DFT results

Within r2SCAN, Nd3Ni2Sn7 in Cmmm is found to have an absorption of a small sphere in water (400 to 700 nm) of 14 μm²/μm³ and an absorption of a small sphere in water (700 to 1350 nm) of 4.3 μm²/μm³.

Am2O2Pb in I4/mmm was studied in r2SCAN, where its absorption of a small sphere in water (400 to 700 nm) equals 36 μm²/μm³ and its absorption of a small sphere in water (700 to 1350 nm) equals 8.5 μm²/μm³.